We ran HSE06+D3 on SnPt2S3Se3 (P3m1) and found that its volume is 21 Å^3/atom.